Computed values

* 4H-SiC (space group P63mc), B on Si's site next to B on Si's site, 4H polytype, charge -1, spin 1/2, on the hexagonal site of Si and the hexagonal site of Si, about C1 symmetry, nucleus: C with 4 Si at 1.88 to 1.89 Å, 2.95 Å from the atom with the most spin: HSE06 hybrid DFT principal ¹³C hyperfine coupling constant of smallest magnitude 8.84 MHz, principal ¹³C hyperfine coupling constant of intermediate magnitude 9.17 MHz, largest-magnitude principal value of the ¹³C hyperfine tensor 19.7 MHz, part of the ¹³C hyperfine constant a_iso due to core-electron spin polarization -3.59 MHz
* C (space group Fd-3m), Ti on C's site, charge -1, spin 1/2, about D2d symmetry, nucleus: C with 4 C at 1.54 to 1.56 Å, 2.95 Å from the atom with the most spin, mean of 8 alike: HSE06 hybrid DFT principal ¹³C hyperfine coupling constant of smallest magnitude 1.86 MHz, principal ¹³C hyperfine coupling constant of intermediate magnitude 2.05 MHz, largest-magnitude principal value of the ¹³C hyperfine tensor 4.00 MHz, part of the ¹³C hyperfine constant a_iso due to core-electron spin polarization 0.20 MHz